DFT results

| formula | space group | case | theory | remark | ionization potential (IP) [eV] |
|---|---|---|---|---|---|
| Sb4S3SeTe2 | - | sheet | HSEsol | doubtful | 5.52 |
| Ge₄SSeTe₂ | No. 6 | nanosheet, 1 layer thick | DFT (LDA) | doubtful | 4.50 |
| Cs2SnF6 | P-3m1 | (11-20) surface, 6.3 Å film | HSE06@PBE | - | 9.53 |
| GaSb | - | (10-10) surface slab, t ≈ 8 Å, outermost Sb atoms replaced with P | PBE0@PBE | - | 6.00 |